compound; case; theory; remark; result
transition state for the gas-phase ligand-exchange reaction WBr5 + SiH2Cl2 → WBr4Cl + SiH2BrCl; doublet path; ωB97X-D3(BJ); -; "r(W–Br) for the bond being broken 2.59 Å; Mayer bond order of the scissile tungsten–bromine bond 0.64; r(Si–Cl) for the bond being broken 2.31 Å; Mayer bond order of the scissile silicon–chlorine bond 0.69; length of the developing tungsten–chlorine bond 2.50 Å; Mayer bond order of the developing tungsten–chlorine bond 0.56"
(110) face of GaSb with no preadsorbed species; "etch step *SbH + HBr(g) → Br (on 1 Ga) + *SbH-H (HBr splitting its H-Br bond; once the site has reacted with 1 HBr), 1.58 nm² cell"; RPBE//r²SCAN+rVV10; not checked against measurements; "reactant adsorption energy (negative if bound) -0.18 eV; ΔE (separated reactants → product) -0.13 eV"
dissociation of SiBr3Cl* into SiBr3* and Cl* on the Si-terminated HfSi(210) surface (lattice parameters b < c < a); -; r²SCAN+rVV10//rev-vdW-DF2; not checked against measurements; surface reaction energy ΔE, each adsorbate in its own cell -2.33 eV
non-crystalline HfO2 carrying 6.7 OH per nm² of surface; "Cl atom (bonded to In; accepting an H bond from O; one of 2 alike) of intact adsorbed InCl3, coverage 0.84 per nm²"; PBEsol ΔSCF on r²SCAN+rVV10 geometries; "not checked against measurements; one small patch, and a learned potential made the glass"; Cl 2p3/2 BE shift (reference: Cl attached to In in InCl3 vapor) -2.75 eV
a single Bi adatom at an A step (with a square microfacet) of Al(111); -; transition-state theory on PBEsol with r²SCAN+rVV10's prefactor; "the same calculation in r2SCAN+rVV10 missed its lab check on barriers; only a scale, as the barrier is under 3 kT"; terrace diffusion hop rate per path at 400 °C 9e+10 s⁻¹
wurtzite GaN; Li in an interstitial position adjacent to a P substitutional on N, charge +1; r²SCAN; -; "Bader atomic charge at a single N site (distance to defect centre: 3.2 Å) -1.66 e; Bader atomic charge at a single Ga site (distance to defect centre: 3.3 Å) 1.46 e; average net Bader charge of 2 gallium atoms at a distance of 3.5 Å from the defect centre 1.59 e; Bader atomic charge at a single N site (distance to defect centre: 3.9 Å) -1.61 e"
N on O's site in amorphous In-Ga oxide (In:Ga = 1:5); at an O site originally bonded to Ga at 1.84 Å, Ga at 1.91 Å, Ga at 1.95 Å; DD-PBE0; "a learned potential made the glass; not checked against measurements, and a related check on crystals missed; one site in one model"; "(+1/−1) transition level below the conduction band 1.79 eV; (+1/−1) transition level above the valence band 2.48 eV"
AlN(10-10) slab with each top Al terminated by a single NH2 and each top N by a single H; "surface N atom (bonded to 2 H and Al, and to Ti of the adsorbate; 0.1 Å above the adsorbate-free surface's top heavy atom; one of 2 alike) beside intact adsorbed TiCl4, coverage 1.08 per nm²"; r²SCAN on r²SCAN+rVV10 geometries; -; "ground-state QTAIM charge of N -1.53 e; atoms-in-molecules (AIM) charge on N with the core vacancy present and its charge counted -1.41 e"